Q: What does r²SCAN give for Pt4 Se10 Sn1 (space group P-3m1)?
A: The electronic DOS in a window of about ±0.4 eV centered on the Fermi energy is 0.154 states/eV per atom.

Q: What does PBEsol+DMFT give for a gold substitutional on iridium (Au_Ir) (site 1 of 2) in Al2 Co1 Hf2 Ir2 Ni1 (space group P-4m2) (1/8 substitution)?
A: The largest persistent d-electron local moment in the paramagnet is 0.797 Bohr magnetons and the largest instantaneous d-electron local moment is 1.542 Bohr magnetons.